{"formula": "ordered Hf0.5Zr0.5O2", "sg": "Cmmm", "case": "+1.5% biaxial strain in the (100) plane", "xc": "HSE06 hybrid DFT", "theoretical band gap [eV]": 5.13}
{"formula": "NaCl", "sg": "P42/mnm", "xc": "DFT (PBEsol)", "formation energy [eV per atom]": -1.76, "expt.": "NaCl (cubic, Fm-3m): formation enthalpy -411.3 kJ/mol (298 K)"}
{"formula": "Zr2Cd", "sg": "P63/mmc", "case": "on the lattice of Zr2In", "xc": "HSE06 hybrid DFT", "density of states within about 0.2 eV of the Fermi level [states/eV per atom]": 1.122}
{"formula": "CsKPdH2", "sg": "R3m", "xc": "AM05", "theoretical smallest direct gap [eV]": 2.346}